First-principles data

HSE06 (relaxed in HSE06) predicts that H interstitial in amorphous In-Mg-O (In:Mg = 5:1) (site-averaged) (remark: a learned potential made the glass; not checked against measurements; the RPA puts such levels lower in energy) has a conduction band minimum minus the (+1/-1) transition level (hydride centers only at charge -1) of -1.26 eV.

r2SCAN predicts that a free-standing (100) nanofilm (thickness 0.8 nm) of tetragonal copper dialuminide (I4/mcm) (atomic layers: 8, termination: Al on both faces, as-cut spacing to next Al layer: 1.09 Å, adsorbate: ordered N on top face, coverage: 3.5 atoms/nm², temperature: 300 K, transport direction: [001]) (remark: not checked against measurements; partly reconstructed from the ideal cut) has a Sharvin conductance per width GSh/W at a Fermi-level offset of -0.2 eV of 4.75 G₀/nm, a Sharvin conductance per width GSh/W at a Fermi-level offset of -0.1 eV of 5.70 G₀/nm, a Sharvin conductance per width GSh/W at a Fermi-level offset of +0.1 eV of 4.94 G₀/nm and a Sharvin conductance per width GSh/W at a Fermi-level offset of +0.2 eV of 4.57 G₀/nm.

r2SCAN ΔSCF gives the nearest metal to an H on metal at interstitial H (charge -1) in amorphous indium-gallium oxide (1:1 In:Ga) (remark: not checked against measurements; a learned potential made the glass; some sites include a lasting rearrangement of the glass; most sites probably have a lower form) a Ga 2p ΔBE spread (1σ over the 20 selected sites that are Ga) of 0.22 eV and an In 3d ΔBE spread (1σ over the 12 selected sites that are In) of 0.34 eV.

RPBE predicts that S diffusion along the Cu(111)/Al-terminated α-Al2O3(0001) coincidence interface (13:4 heterointerface supercell, azimuthal angle 13.9°, misfit strain of -4.2% and -4.2% accommodated in Al2O3) (remark: the same calculation in r2SCAN missed its lab check; an idealized interface; metastable, as the host can rebuild around the defect; the cell's two interfaces act on each other across the thin layer) has an Em^[-101] (S interstitial/interstitialcy) of 0.67 eV and an Em^[1-21] (S interstitial/interstitialcy) of 0.67 eV.

r2SCAN predicts that an O atom (bonded to 2 Ga and 1 Zn; 2.99 Å from the defect) at an O vacancy holding one H (charge +1; as H on metal; the missing O was bonded to 2 Ga and 2 Zn; nearest metals Ga at 1.8 Å, Ga at 2.1 Å, Zn at 2.4 Å, Zn at 2.4 Å and Zn at 3.5 Å) in amorphous gallium-zinc oxide (1:1 Ga:Zn) (remark: not checked against measurements; a learned potential made the glass; without the cell's charged background, about 0.2 eV higher per unit of positive charge; with the core hole its sign may differ) has an O 1s BE shift (initial state only) vs. mean O BE of the defect-free film of 0.06 eV and an initial-state chemical shift of the O 1s XPS binding energy from the same atom's defect-free value of -0.06 eV.

PBEsol ΔSCF on r2SCAN+rVV10 geometries predicts that a Cl atom (in Cl3Si; bonded to Si, and to Hf of the surface; Cl-Si 2.22 Å, Cl-surface Hf 2.67 Å) of the adsorbed product of the step SiCl3* → SiCl2* + Cl* (earlier: Si2Cl6 dissociates at its bond to SiCl3; SiCl3 = trichlorosilyl) on pristine monoclinic HfO2(-111) (0.76 nm⁻² coverage) (remark: its lab check passed, but had no case like this; the product may have lower forms) has a Cl 2p3/2 BE (vs. E_vac of the adsorbate-free surface, one-point calibration to experiment) of 204.66 eV.

ωB97X-D3(BJ) gives the transition state of the gas-phase reaction Ru(C2H5)Cp(CO)2 + Si(O)(OSiH3)2 → Ru(OSi(OSiH3)2(CH2CH3))Cp(CO)2 (singlet path, step 1 of 2; second reactant: a molecular model of a silanone, which is an Si=O; surface modeled: silica) an abs(ν_imag) of 118 cm-1 and a total Hirshfeld charge of the reactant 1 fragment of 0.34 e.

rev-vdW-DF2 predicts that an ordered monolayer of the thiol C6H6S (R-SH → RS* + ½ H2, R = phenyl) on bare Ru(0001) substrate (molecules packed at 3.97 per nm², 2 to a cell) (remark: not checked against measurements; a ring has leant over, and binds through its carbons) has an energy of reaction per attached molecule starting from the unfunctionalised substrate and the gas (negative if downhill) of -2.58 eV and an areal reaction energy ΔE/A (uncoated surface and gas as reference, ΔE < 0 favorable) of -10.2 eV/nm².

harmonic transition-state theory on RPBE//rev-vdW-DF2 predicts that the reaction SiHI2* → SiHI* + I* on Si/Ti-terminated C54-TiSi2(131) (axes a < b < c) has a log₁₀ of the forward rate constant kf (s⁻¹) at 200 °C of 12.0, a log₁₀ of the forward rate constant kf (s⁻¹) at 300 °C of 12.1, a log₁₀ of the forward rate constant kf (s⁻¹) at 400 °C of 12.2 and a log₁₀(k_−1/s⁻¹), reverse step, per site with θ = 1 for each reacting adsorbate, T = 300 °C of 4.8.

DD-PBE0 on HSE06 geometries gives Mn at the Ga position paired with Sc at the Ga position in wurtzite gallium nitride (net charge 0, S = 2 spin state, roughly Cs-symmetric) a total gallium spin population of 0.11 electrons, a total manganese spin population of 3.73 electrons, a total nitrogen spin population of 0.15 electrons and a total scandium spin population of 0.01 electrons.

transition-state theory with Eckart tunneling on PBE0-D3(BJ)//ωB97X-D3(BJ) predicts that the vapor-phase ligand metathesis of SiBr(CH3)3 with Al(CH3)3 giving Si(CH3)4 and Al(CH3)2Br (remark: not checked against measurements) has a log10 of the bimolecular rate constant in cm³/(molecule·s) at 100 °C (high-pressure limit) of -27.9, a log10 of the bimolecular rate constant in cm³/(molecule·s) at 200 °C (high-pressure limit) of -25.2, a log10 of the bimolecular rate constant in cm³/(molecule·s) at 300 °C (high-pressure limit) of -23.5 and a log10 of the bimolecular rate constant in cm³/(molecule·s) at 400 °C (high-pressure limit) of -22.2.

G0W0@ωB97X-D3(BJ)//ωB97X-D3(BJ) predicts that gaseous NbOF3 (name: trifluorooxoniobium) (remark: not checked against measurements) has a vertical ionization energy from occupied level 1 (counted from the HOMO, degenerate levels as one) of 13.4 eV, a vertical ionization energy from occupied level 2 (counted from the HOMO, degenerate levels as one) of 13.6 eV, a vertical ionization energy from occupied level 3 (counted from the HOMO, degenerate levels as one) of 15.7 eV, a vertical ionization energy from occupied level 4 (counted from the HOMO, degenerate levels as one) of 16.2 eV, a vertical ionization energy from occupied level 5 (counted from the HOMO, degenerate levels as one) of 16.8 eV and a vertical ionization energy from occupied level 6 (counted from the HOMO, degenerate levels as one) of 17.2 eV.

B3LYP-D4/C-PCM gives NH3-mediated water attack that cleaves the Si–C bond of Si(OH)F2-CH3 (a molecular model of a low-κ organosilicate) in aqueous solution (3 additional explicit water molecules, 1 M etchant, associative mechanism) (remark: this method missed its lab check) a free energy rise between the two structures that determine the ωB97M-V barrier (25 °C) of 157.2 kJ/mol.

PBEsol gives the band of the symmetric Si-C stretch of CH3 bonded to Si (mixed with the motion of the slab's own bonds; one mode per cell) at the reacting site after the step O-H* + SiMe3(OEt) → O-SiMe2(OEt)* + CH4 on amorphous SiO2 with a surface OH density of 4.1 nm⁻² (cell area 1.5 nm²) (remark: one small patch, and a learned potential made the glass; the product may have lower forms) a mean bond length ⟨r⟩ of the stretching bonds of 1.851 Å.

r2SCAN+rVV10//rev-vdW-DF2 predicts that Rh(Me-amd)(CO)2 adsorbed on Rh(111) precovered with 1.9 Me-amd per nm² (1.57 nm² cell, Me-amd: N,N'-dimethylacetamidinate) (remark: the same calculation in rev-vdW-DF2 missed its lab check on clean surfaces; a ligand is bound by another atom than usual; the slab's lower magnetic state isn't used; it binds differently on the clean surface) has a ΔΔE_ads vs. clean surface (positive = weaker binding) of 0.22 eV.

HSE06 ΔSCF on r2SCAN geometries gives C at the O position paired with Ga at the Zr position in m-zirconia (charge +1, on the O site with 3 Zr at 2.05 to 2.16 Å, atom: Ga with 1 C at 1.89 Å and 4 O at 1.93 to 2.04 Å, part of the defect) (remark: such values missed their lab check, which had only other elements) a Ga 2p core-level binding energy shift relative to substitutional Ga on the Zr site in charge state -1 of -0.34 eV.

r2SCAN gives an O vacancy with added N near the interface of amorphous HfO2 on amorphous SiO2 (model 2) (1.0 Å into the amorphous HfO2 from interface 1) (remark: one site in one model; shallow levels aren't counted; includes a wider rearrangement of the stack; a more oxidized form may be more stable) a stable charge state at the VBM of amorphous HfO2 of 5 e and a stable defect charge for the Fermi level at the bottom of the conduction band of amorphous HfO2 of -1 e.

harmonic transition-state theory on rev-vdW-DF2 gives the MoSi2(110) surface step SiHI3(a) → SiHI2(a) + I(a) (tetragonal phase, Mo/Si-terminated) (remark: this method missed its lab check on barriers; it probably has a faster way to split; further bonds break past the saddle) a log₁₀ of the forward rate constant kf (s⁻¹) at 200 °C of 9.3, a log₁₀ of the forward rate constant kf (s⁻¹) at 300 °C of 9.9, a log₁₀ of the forward rate constant kf (s⁻¹) at 400 °C of 10.3, a log₁₀(k_−1/s⁻¹), reverse step, per site with θ = 1 for each reacting adsorbate, T = 300 °C of 4.0 and a log₁₀ of the surface reaction probability per collision from the gas phase at 300 °C of 0.0.

r2SCAN+rVV10 gives a wurtzite-type AlN(0001) capacitor with Ti-terminated TiN(111) electrodes at zero bias (8 cation planes thick, rock-salt TiN strained to fit the film, abrupt single-domain model, with 1/3 N added for each outermost cation at its top interface, polarized toward the top interface) (remark: not checked against measurements) an out-of-plane electric field Ez inside the film (negative if antiparallel to P) of 5.2 MV/cm.

harmonic transition-state theory on optB88-vdW//rev-vdW-DF2 predicts that the reaction Ir(EtCp)(cod)* → Ir(cyclo[C(CH2CH2)CHCHCHCH])(cod)* + H* on Ir(100) (cod: 1,5-cyclooctadiene) (remark: the same calculation in rev-vdW-DF2 missed its lab check on barriers) has a log₁₀ of the forward rate constant kf (s⁻¹) at 200 °C of 6.9, a log₁₀ of the forward rate constant kf (s⁻¹) at 300 °C of 7.9, a log₁₀ of the forward rate constant kf (s⁻¹) at 400 °C of 8.7 and a log₁₀ of the surface reaction probability per collision from the gas phase at 300 °C of 0.0.

PBEsol on HSE06 geometries gives Sn at the Ga position paired with a Ga vacancy in ZB gallium arsenide (charge -1, spin 1/2, about C1 symmetry, nucleus: As with 4 Ga at 2.45 to 2.48 Å, 4.07 Å from the atom with the most spin, the lower in isotropic coupling's size of 2 such) (remark: probably depends on the cell's size; sensitive to the k-mesh; rough, as it's sensitive to the k-mesh) an eQV_zz/h at the ⁷⁵As nucleus of 7.93 MHz.

RPBE on r2SCAN geometries predicts that the recoil ejection of Cl from the surface of initially bare TiN(100), then modified (N replaced by 3 Cl: 2.8 per nm²) (kick along the outward normal to the Cl atom, which has 3 Cl-Ti bonds to the surface and lies 1.02 Å below the highest atom, 0.71 nm² cell at 0 K) (remark: not checked against measurements) has an energy to remove a neutral Cl atom to infinity without relaxation of 4.29 eV.

HSE06 ΔSCF on r2SCAN+rVV10 geometries predicts that an N atom (in C6H18N3Ta; bonded to 2 C and Ta; N-C 1.44 to 1.45 Å, N-Ta 2.04 Å) of the adsorbed product of the step O-H* + O-Ta(NMe2)4* → (O)2Ta(NMe2)3* + HNMe2 (earlier: Ta(NMe2)5 binds at O-H and loses NMe2 as HNMe2) on hydroxylated hexagonal La2O3(0001), with 10.0 OH per nm² (coverage 0.83 per nm²) (remark: not checked against measurements; one of several forms of this termination; the surface is metastable, as it has a lower form; the product may have lower forms; a little less sure, as it converged slowly) has a N 1s core-level shift vs. N bonded to 2 C and Ta in gas-phase Ta(NMe2)5, averaged over 5 such atoms of -1.69 eV.

HSE06 ΔSCF predicts that a Si atom (bonded to 4 N at 1.70 to 1.78 Å; 3.4 Å from the defect's centre; 3.2 Å into the amorphous Si3N4 from the interface at the N face (000-1) of GaN) at an N vacancy (charge +1; 4.0 Å into the amorphous Si3N4 from the interface at the N face (000-1) of GaN) in a stack of Si3N4/GaN (polar faces) (remark: atoms' shifts narrowly missed their lab check; one small model of the interface; the frozen core made Si's shifts 12% too large in test molecules) has a Si 2p binding energy shift relative to the average inside the defect-free amorphous Si3N4 of 0.39 eV.